Computed values

PBEsol+D3 run on CsPbO₆I in P312 finished: mean electron effective mass = 0.52 electron masses
PBEsol+D3 run on Al₂SnTe in I4̄2d finished: mean electron effective mass = 0.34 electron masses
DFT-PBEsol run on Na₂ScSbTe₄ in P2/m finished: mean electron effective mass = 0.17 electron masses
mBEEF run on Cs4AuI2Cl in P2/m (remark: doubtful) finished: mean electron effective mass = 0.74 electron masses
TM run on KAuP2 in Cm (remark: doubtful) finished: mean electron effective mass = 0.29 electron masses
DFT (LDA) run on RbMgSb in P4/nmm finished: mean electron effective mass = 0.27 electron masses
DFT (r2SCAN) run on RbSrTlCl₆ in P312 finished: mean electron effective mass = 1.11 electron masses
DFT (r2SCAN) run on ordered ZnS₀.₆Te₀.₄ in R3m finished: mean electron effective mass = 0.16 electron masses
DFT-PBEsol run on ReSSe in F4̄3m finished: mean electron effective mass = 0.42 electron masses
mTASK run on K₆AgAuO₂ in P6̄m2 finished: mean electron effective mass = 2.82 electron masses
DFT-PBEsol run on Li₂PbSnCl₆ in R3 finished: mean electron effective mass = 1.50 electron masses
EV93 run on NaCaBN₂ in I4̄m2 finished: mean electron effective mass = 0.54 electron masses